First-principles data

| crystal | symmetry | method | result |
|---|---|---|---|
| C7H10N2O | Pca21 | r2SCAN with spin–orbit coupling | spin splitting ΔEVB 0.00 meV; spin splitting of the conduction band 0.00 meV |
| Y2FeRh5B2 (yttrium iron rhodium boride) | P4/mbm, No. 127 | r2SCAN with spin–orbit coupling | MAE per unit volume -0.80 MJ/m³; MAE -0.70 meV per magnetic atom; spin-only magnetisation 0.38 T |
| Cu1 S5 Sb1 Sr2 | Cmc21, No. 36 | HSE | calculated band gap 0.4 eV |
| Sr2YNi2AlO7 | Ima2 | r2SCAN+U | mh* along c 0.57 m0; hole eff. mass (b direction) 1.2 m0 |